Formula & Space group & System & observed & Functional & Remark & Ionization potential [eV] \\
\hline
Cd$_2$ZnTe$_3$ & Imm2 & (100) surface, 6.7 Å film & - & DFT (r2SCAN) & - & 5.48 \\
Na$_3$LiS$_4$ & P$\bar{6}$m2 & (11$\bar{2}$0) surface, 6.5 Å film & - & DFT (PBEsol) & - & 4.17 \\
HgCd2S2Se & P3m1 & (11-20) surface, 4.2 Å film & - & PBE+D4 & - & 5.72 \\
Na$_2$SeO$_4$ (sodium selenate) & Fddd & (010) surface, 12.9 Å film & - & vdW-DF-cx & - & 6.81 \\
SbScSe$_2$Te & R3m & freestanding sheet, 1 layer & - & DFT (LDA) & doubtful & 4.75 \\
Mg$_2$PCl & P3m1 & (11$\bar{2}$0) surface, 7.9 Å film & - & HSE06@PBE & - & 5.49 \\
Al$_2$PAs & R3m & (11$\bar{2}$0) surface, 7.9 Å film & - & DFT (PBEsol) & - & 5.56 \\
WMoO$_6$ & Pm & freestanding sheet, 2 layers & - & DFT (r2SCAN) & doubtful & 8.08 \\
W$_2$Se$_3$S & Cm & freestanding sheet, 1 layer & - & optB86b-vdW & doubtful & 5.54 \\
VReS4 & - & sheet & - & hybrid DFT (HSE06) & - & 6.61 \\
CdHgSe$_2$ & Pmn2$_1$ & (100) surface, 11.0 Å film & - & DFT (PBE) & - & 5.57 \\
In$_2$Ga$_4$SeS$_5$ & - & freestanding sheet & - & HSE03 & - & 6.42 \\
CrPS$_4$ (chromium thiophosphate) & - & freestanding sheet & - & hybrid DFT (HSE06) & - & 6.64 \\
SiGe & P3m1 & (11-20) surface, 4.0 Å film, hydrogen-capped & - & DFT (PBE) & - & 5.04 \\
CdZnCl$_4$ & P2/m & freestanding sheet, 2 layers & - & PBE+D3(BJ) & - & 7.84 \\
SnO2 & P3221 & (0001) surface, 10.6 Å film & SnO2 (P42/mnm): ionisation energy 8.6 eV & PBE+D3 & - & 7.36 \\
α-cristobalite SiO2 & P41212 & (001) surface, 8.6 Å film & SiO2 (amorphous): ionisation energy 9.4 eV & DFT (PBE) & - & 7.88 \\
wurtzite tin carbide & - & (11$\bar{2}$0) surface, 8.9 Å film, hydrogen-capped & - & PBE+D3(BJ) & - & 4.57 \\
hexagonal gallium(II) sulfide & - & freestanding sheet, 3 layers & GaS (P63/mmc): ionisation energy 6.5 eV & rev-vdW-DF2 & - & 6.01 \\
HfSTe & - & freestanding sheet & - & hybrid DFT (HSE06) & doubtful & 4.82 \\
wurtzite aluminum phosphide & P6$_3$mc & (10$\bar{1}$0) surface, 6.7 Å film & - & DFT (r2SCAN) & - & 5.99 \\
Hf$_4$TiS$_{10}$ & C2/m & freestanding sheet, 2 layers & - & DFT (LDA) & - & 6.35 \\
GeSiO$_4$ & Cmmm & (100) surface, 9.2 Å film & - & r2SCAN+D3(BJ)-ATM & - & 8.16 \\
GeSi2N4 & P21/m & (010) surface, 6.0 Å film & - & HSE06@PBE & - & 7.02 \\
ZnSnSb$_2$ (zinc tin antimonide) & I$\bar{4}$2d & (110) surface, 6.7 Å film & - & HSE03 & - & 4.83 \\
ZrSnS$_4$ & P2/m & freestanding sheet, 2 layers & - & HSE03 & - & 7.05 \\
SrFCl & P6$_3$/mmc & (11$\bar{2}$0) surface, 8.2 Å film & - & HSE06@PBE & - & 8.01 \\
HgZnCl$_4$ & - & freestanding sheet & - & PBE+D4+U & - & 7.46 \\
CdZn$_4$Te$_5$ & I$\bar{4}$m2 & (100) surface, 6.6 Å film & - & DFT (PBEsol) & - & 5.23 \\
MoSSe & Imm2 & freestanding sheet, 1 layer & - & vdW-DF2 & - & 5.79 \\
Ga$_2$PAs & Pmn2$_1$ & (100) surface, 7.9 Å film & - & DFT (PBEsol) & - & 5.15 \\
PbMgSSe & R3m & (11-20) surface, 8.0 Å film & - & DFT (PBEsol) & - & 5.08 \\